At the r²SCAN level, CsI2Cl (space group R-3m) shows a static permittivity of 11.4. According to HSE06+D3(BJ), P2Te5 (space group C2/m) (using the As2Te5 cell parameters) has a calculated band gap of 0.00 eV.